DFT results

Q: What does PBEsol on HSE06 geometries give for a complex of an aluminum-for-hafnium substitution and a carbon-for-oxygen substitution in HfZrO4 (hafnium zirconate) [Pc] (polar orthorhombic phase, Hf and Zr in alternate (001) planes, charge 0, spin 1/2, on the O site with 2 Hf and 1 Zr at a mean 2.11 Å, about C1 symmetry, nucleus: Zr with 7 O at 2.09 to 2.26 Å, 3.15 Å from the atom with the most spin) (remark: the isotropic part lacks core polarization)?
A: The ⁹¹Zr anisotropic hyperfine coupling constant b (A∥ = a + 2b) is -1.86 MHz.

Task: estimate the PBEsol on HSE06 geometries result for a complex of a lanthanum-for-zirconium substitution and an oxygen vacancy in tetragonal ZrSiO4 (zirconium(IV) silicate) [I41/amd] (charge +2, spin 1/2, about C1 symmetry, nucleus: Zr with 8 O at 2.05 to 2.31 Å, 2.12 Å from the atom with the most spin) (remark: the defect's images may have set the spin's place; the isotropic part lacks core polarization).
Answer: ⁹¹Zr anisotropic hyperfine coupling constant b (A∥ = a + 2b) 0.37 MHz

Q: What does r2SCAN on HSE06 geometries give for a complex of an aluminum-for-zirconium substitution and a tantalum-for-zirconium substitution in m-zirconium(IV) oxide (charge +1, spin 1/2, about C1 symmetry, nucleus: Zr with 7 O at 2.04 to 2.36 Å, 2.36 Å from the atom with the most spin) (remark: a lower, rearranged state exists; the isotropic part lacks core polarization; in a test radical the isotropic part was over 25% off the all-electron value)?
A: The ⁹¹Zr anisotropic hyperfine coupling constant b (A∥ = a + 2b) is 0.63 MHz.

Q: What does r2SCAN on HSE06 geometries give for a complex of a magnesium-for-hafnium substitution and a zirconium-for-hafnium substitution in monoclinic hafnium(IV) oxide [P21/c] (charge -1, spin 1/2, about C1 symmetry, nucleus: Zr with 7 O at 1.97 to 2.32 Å, part of the defect, 4.33 Å from the atom with the most spin) (remark: this charge is never the stable one; the isotropic part lacks core polarization; in a test radical the isotropic part was over 25% off the all-electron value)?
A: The ⁹¹Zr anisotropic hyperfine coupling constant b (A∥ = a + 2b) is -0.28 MHz.